Computed values

[PBEsol] InGaZnO4 in R3m, -1.2% biaxial strain in the (0001) plane: cell parameter a = 3.278 Å, c-axis lattice parameter = 26.10 Å, mass density = 6.440 g/cm3, mean distance to the closest neighbouring atom = 1.980 Å, shortest O–neighbor distance in the first coordination shell = 1.892 Å, longest center-to-vertex distance in the O coordination polyhedron = 2.184 Å [observed: InGaZnO4 (R-3m): density 6.1 g/cm³ (single crystal, epitaxial film, X-ray reflectivity)]